First-principles data

Compound  System  Method  Remark  (+1/0) charge transition level above the Si VBM [eV]
a Si dangling bond (backed by two Si and one O) near the interface of Al-doped HfO2/SiO2 on Si(001)  0.5 Å into the Si from interface 4, the lower (001) face of Si against SiO2  TASK  one site in one model; one charge is only metastable; the same calculation in HSE06 failed its lab check  -0.16